Computed values

- Ga5SnP2As2Sb2 (No. 1), closely spaced dopants: MACE-MPA-0 (machine-learned potential) binding energy Eb of the defect pair (negative for attraction) -0.037 eV
- HfPt6Ag (P4/mmm), neutral Ag-on-Pt antisite (next to 2 Ag, 2 Hf and 8 Pt), 32-atom cell: HSE06 density of electronic states g(E) within roughly 0.4 eV on either side of the Fermi level 0.577 states/eV per atom
- Mg2Sc3Pd4 intermetallic (No. 164), (10-10) face, 7.9 Å thick layer: r2SCAN+SOC density of electronic states g(E) within roughly 0.2 eV on either side of the Fermi level 0.732 states/eV per atom
- LaRhIn intermetallic (No. 189), (10-10) face, 19.6 Å thick layer: PBEsol surface energy per unit area 1.1 J/m2
- Ba2SrAg6 (P6/mmm): SCAN (remark: doubtful: it includes the strain energy of another functional's geometry) ΔEf -0.3 eV/atom
- Ga5AlP3As3 (No. 156), zinc incorporated on the gallium sublattice (Zn_Ga) (site 1 of 5), on 1 of 15 sublattice sites: AM05 (remark: doubtful: it includes the strain energy of another functional's geometry) ΔE_sub 0.7 eV
- CoPt2Ni intermetallic (No. 25), (110) face, 6.5 Å thick layer: HSEsol E_vac − EF 5.0 eV
- Ge2SeTe (No. 26), 2D sheet, 1L nanosheet: r2SCAN+rVV10 (remark: doubtful) EA 3.4 eV
- NbIr3 intermetallic (No. 166): revTPSS calculated band-gap energy 0.0 eV
- chalcopyrite CuGaS2, selenium incorporated on the sulfur sublattice (Se_S), on 1 of 16 sublattice sites: r2SCAN ΔE_sub 0.4 eV
- Sc2CS (No. 194), arsenic incorporated on the sulfur sublattice (As_S), on 1 of 8 sublattice sites: r2SCAN lattice parameter a 3.449 Å, lattice parameter c 12.01 Å, average nearest-neighbor distance at the 6-coordinate dopant site 2.691 Å, ΔV/V (per-atom volumes) 0.810 %
- Mg6Bi2N (Fm-3m), neutral Mg-on-Bi antisite, 36-atom cell: WC density of electronic states g(E) within roughly 0.4 eV on either side of the Fermi level 0.216 states/eV per atom